Computed values

KBiTc₂O₆ (R3)
functional: DFT-r2SCAN
ΔHf: -1.61 eV atom⁻¹

CaAuAs (P6₃/mmc)
functional: DFT-r2SCAN
ΔHf: -0.99 eV atom⁻¹

titania (TiO₂) (P3̄m1)
functional: r²SCAN+rVV10
ΔHf: -3.20 eV atom⁻¹
observed: TiO2 (rutile, P42/mnm): formation enthalpy = -225.7 kcal/mol

RuV2O5 (C2/c)
functional: DFT-HSE06
ΔHf: -2.14 eV atom⁻¹

Be7C2N2 (R3m)
functional: DFT-r2SCAN
ΔHf: -0.63 eV atom⁻¹

BeGaSiP₃ (P3₁)
functional: r²SCAN+rVV10
ΔHf: -0.46 eV atom⁻¹

CuFe5N4 (Pmm2)
functional: DFT-r2SCAN
ΔHf: -0.07 eV atom⁻¹

YAuZn₄ (P6̄m2)
functional: DFT-r2SCAN
ΔHf: -0.43 eV atom⁻¹

SrTi₂H₆ (P2₁/c)
functional: r²SCAN+rVV10
ΔHf: -0.55 eV atom⁻¹

Ga₂MoO₅ (P2₁/c)
functional: DFT-r2SCAN
ΔHf: -2.06 eV atom⁻¹

SnIr₂O₇ (P2₁/c)
functional: r²SCAN+rVV10
ΔHf: -1.08 eV atom⁻¹

Be₃As₄Se (P4̄m2)
functional: DFT-r2SCAN
ΔHf: -0.38 eV atom⁻¹

Hf₂PNSe (R3̄m)
functional: r²SCAN+rVV10
ΔHf: -1.61 eV atom⁻¹

YMoAlC (C2/m)
functional: DFT-r2SCAN
ΔHf: -0.42 eV atom⁻¹

VCr2C2 (Cmcm), no spin
functional: DFT-r2SCAN
ΔHf: -0.12 eV atom⁻¹

Mo2Sb3P2 (P1)
functional: r²SCAN+rVV10
ΔHf: -0.37 eV atom⁻¹

SrZnAl₂S₅ (P2₁2₁2₁)
functional: DFT-r2SCAN
ΔHf: -1.44 eV atom⁻¹

orthorhombic tungsten(IV) oxide
functional: DFT-r2SCAN
ΔHf: -2.10 eV atom⁻¹
observed: WO2 (P21/c): formation enthalpy = -570 kJ/mol (298 K)

MnScThO₅ (Pc)
functional: r²SCAN+U
ΔHf: -3.41 eV atom⁻¹

GeSi₂O₂ (P222₁), spin-unpolarized
functional: DFT-r2SCAN
ΔHf: -1.76 eV atom⁻¹

KMnAs (P4/nmm)
functional: r²SCAN+rVV10
ΔHf: -0.69 eV atom⁻¹

niobium(IV) oxide (NbO₂) (Immm)
functional: r²SCANh
ΔHf: -2.77 eV atom⁻¹
observed: NbO2 (I41/a): formation enthalpy = -796.2 kJ/mol (298 K)

MgFeGa (P4/nmm)
functional: DFT-r2SCAN
ΔHf: -0.06 eV atom⁻¹

SrHoCuFeO₅ (P4mm)
functional: r²SCAN+U
ΔHf: -2.51 eV atom⁻¹